First-principles data

DFT (r2SCAN) run on CNTi2 (I41/amd, No. 141), ruthenium diffusing interstitially, an ordered alloy finished: Q_Bader(Ru), lowest-energy state = 0.10 e, Ru magnetic moment in the lowest-energy configuration = 0.0 μ_B, ground-state relaxation volume = 24.2 Å3, shortest Ru-C distance in the lowest-energy state = 1.92 angstrom, shortest Ru-N distance in the lowest-energy state = 1.92 angstrom, shortest Ru-Ti distance in the lowest-energy state = 2.03 angstrom
r2SCAN+rVV10 run on free-standing defect-free graphene with one Rh adatom, at 2% biaxial tensile strain (remark: not checked against measurements) finished: penetration barrier through the sheet from the landing site = 7.99 eV